First-principles data

Calculations on monoclinic Rb4Zr6CCl18 [C2/m, #12] with r2SCAN+rVV10 yield a bulk modulus of 16 GPa.
With DFT (r2SCAN), we obtain for trigonal AgIr2O6 [P-31m, #162] a bulk modulus of 97 GPa.
Calculations on Sc3Mn2Ga6 [Pnma] with DFT (r2SCAN) yield a bulk modulus of 86 GPa.
With r2SCAN+rVV10, we obtain for rhombohedral IrTe6Br3 [R-3c, #167] a bulk modulus of 24 GPa.
With DFT (r2SCAN), we obtain for tetragonal Cu12GaSi3 [P4/mmm, #123] a bulk modulus of 160 GPa.
With DFT (r2SCAN), we obtain for orthorhombic BaCoGa2 [Cmcm, #63] a bulk modulus of 48 GPa.
Calculations on tetragonal ZrPdSb2 [P4/nmm, #129] with DFT (r2SCAN) yield a bulk modulus of 106 GPa.
With DFT (r2SCAN), we obtain for CsCuC2 [P42/mmc] a bulk modulus of 30 GPa.
Calculations on rhombohedral Sc4Rh2CuAg [R-3m, #166] with DFT (r2SCAN) yield a bulk modulus of 119 GPa.
Calculations on triclinic Cu5Mn2(PO4)4(OH)2 [P-1, #2] with r2SCAN+U yield a bulk modulus of 108 GPa.
Calculations on tetragonal WPd6Ga [P4/mmm, #123] with DFT (r2SCAN) yield a bulk modulus of 200 GPa.
Calculations on rhombohedral Pt2Te3 [R-3m, #166] with r2SCAN+rVV10 yield a bulk modulus of 64 GPa.